Calculated properties

Task: estimate the result of a mean-field microkinetic model on RPBE//rev-vdW-DF2 (worse than guessing on published processes) for the thermal Cu(dmap)2/HCOOH ALD process for Cu on Cu(111) (doses: 10 Pa for 2 s then 100 Pa for 10 s, with 5 s purges, dmap: 1-dimethylamino-2-propoxide) (remark: this model missed its lab check; deposition by the precursor itself is probably false at low temperatures; the precursor already loosens a ligand as it lands; the model has no sink for the precursor's carbon, so any that stays limits growth; no growth of Cu; that may be false, as this functional puts deposition too far uphill).
Answer: net Cu growth per cycle (100 °C) 0.00 atoms/nm², net Cu growth per cycle (200 °C) 0.00 atoms/nm², net Cu growth per cycle (300 °C) 0.00 atoms/nm² and net Cu growth per cycle (400 °C) 0.00 atoms/nm²

Q: What does DFT (r2SCAN) give for a beryllium-for-zirconium substitution in baddeleyite (ZrO2) (total spin moment of 0 μB in the 0 charge state and 1 μB in the -1 charge state, with a metastable structure in the -1 charge state) (remark: it has rearranged away from the named sites; the same atoms are lower as another defect; one charge is never the lowest (negative U); one vibration describes it poorly; the host also self-traps holes; from an extrapolated curve; such barriers missed their lab check, and real ones can be far lower)?
A: The classical capture barrier from the configuration-coordinate curves (hole capture at charge -1) is 0.68 eV and the Marcus capture barrier (hole capture at charge -1) is 0.38 eV.

Task: estimate the r²SCAN on HSE06 geometries result for an iron-for-yttrium substitution in bixbyite Y2O3 (charge +2, spin 3/2, on the Y site with 6 O at a mean 2.28 Å, about S6 symmetry, nucleus: Y with 6 O at 2.21 to 2.42 Å, 3.47 Å from the atom with the most spin, mean of 6 alike) (remark: hardly checked against measurements for such a metal; the isotropic part lacks core polarization).
Answer: isotropic ⁸⁹Y hyperfine coupling a -2.51 MHz and axial ⁸⁹Y hyperfine coupling b (A∥ = a + 2b) -0.42 MHz

Task: estimate the rev-vdW-DF2//r²SCAN+rVV10 result for the reaction N-H* + N-Ta(NH2)4* → (N)2Ta(NH2)3* + NH3 (condensation; following N-H* + TaCl5 → N-TaCl4* + HCl and then N-TaCl4* + NH3 → N-TaCl3(NH2)* + HCl and then N-TaCl3(NH2)* + NH3 → N-TaCl2(NH2)2* + HCl and then N-TaCl2(NH2)2* + NH3 → N-TaCl(NH2)3* + HCl and then N-TaCl(NH2)3* + NH3 → N-Ta(NH2)4* + HCl; the grafted Ta is bonded to one NH of the surface) on β-Si3N4(0001) slab with 6.0 NH2 and 6.0 NH surface sites per nm² (1.50 nm² supercell) (remark: not checked against measurements; may be largely strain).
Answer: activation barrier 1.08 eV and reverse barrier (from the adsorbed products) 0.55 eV

Task: estimate the DFT (LDA) result for a perovskite cell of 8 SrTiO3 units with co-substitution of 4 Sr by Nd and 4 Ti by Al (one SQS supercell, zero stress, Cc symmetry, a_pc ≤ b_pc ≤ c_pc) (remark: not checked against measurements; omits the quantum motion that keeps real SrTiO3 non-polar; includes local shifts around the defects).
Answer: mean polar displacement of Ti along a 0.008 Å, mean polar displacement of Ti along b 0.010 Å, mean polar displacement of Ti along c 0.010 Å and ionic polarization from formal charges 1.1 μC/cm²

Q: What does r²SCAN+rVV10 give for the etch step (*CH2)2(*O)SiF + CH3F(g) → (*CH2)2SiF2 + *OCH3 (CH3F breaking the Si-O back bond; CH2 in place of two of the site's O neighbours) on α-cristobalite SiO2(101) with 4.9 single silanols per nm² (1.63 nm² cell) (remark: charges from the smooth valence density)?
A: The total Bader charge of the atoms that came from the gas (after the step, with any gaseous product gone) is -0.27 e.

Task: estimate the LAK on r²SCAN geometries result for an O atom (bonded to 1 In and 2 Ga; 2.76 Å from the defect) at an O vacancy (charge 0; the missing O was bonded to 1 In and 2 Ga; nearest metals Ga at 1.5 Å, In at 1.9 Å, Ga at 2.2 Å, Ga at 3.4 Å and Ga at 3.5 Å) in In-Ga-Zn oxide (amorphous, 3:2:1 metal atomic ratio) (remark: such values missed their lab check; a learned potential made the glass).
Answer: quadrupole coupling C_Q of ¹⁷O 4.01 MHz

Task: estimate the rev-vdW-DF2 result for the elementary step Ru(CH3CH(CH2)CH3)F4* → Ru(CH3C(CH2)CH3)F4* + H* on the mixed Al/Ru termination of RuAl(110) (remark: this method puts whole depositions too far uphill).
Answer: reaction energy (each species adsorbed separately) -0.57 eV

Task: estimate the r²SCAN+rVV10 result for the reaction (O)2InMe* + H2O → (O)2In(OH)* + CH4 (co-reactant's ligand exchange; following O-H* + InMe3 → O-InMe2* + CH4 and then O-H* + O-InMe2* → (O)2InMe* + CH4; the grafted In is bonded to three O of the surface) on hydroxylated bixbyite In2O3(111), with 3.4 bridging OH per nm² (1.78 nm² cell).
Answer: length of the new In-O bond in the product 1.98 Å

Q: What does rev-vdW-DF2 give for an ordered monolayer of the thiol C2H6S (R-SH → RS* + H*, R = ethyl, H* on a surface anion) on clean GaN(10-10) surface (4.06 molecules/nm², 2 per cell)?
A: The mean number of bonds to the surface is 1.5 per molecule and the mean bond length from the molecule's S to the surface's Ga is 2.42 Å.

Q: What does RPBE//rev-vdW-DF2 give for HCOOH* → CHOH* + O* on Cp-precovered Ru(0001) (1.3 Cp/nm²) (surface cell area 1.59 nm²) (remark: any barrier to entering the layer is left out)?
A: The energy of the transition state relative to the gas-phase reactant is 0.90 eV.

Q: What does LAK on r²SCAN geometries give for an O atom (bonded to 1 In and 2 Ga; 3.49 Å from the defect) at interstitial H (charge +1; as a hydroxyl; nearest metals Ga at 2.4 Å, Ga at 2.5 Å, Ga at 2.7 Å, Ga at 2.7 Å and In at 3.5 Å) in amorphous In-Ga oxide (In:Ga = 1:5) (remark: such values missed their lab check; a learned potential made the glass; includes a lasting rearrangement of the glass)?
A: The quadrupole coupling C_Q of ¹⁷O is 4.48 MHz.